Simulation summary

## CuRh2Se4 in I41/amd, neutral Rh-on-Cu antisite, 28-atom cell, from the pure elements
r2SCAN meta-GGA results
formation energy: 0.22 eV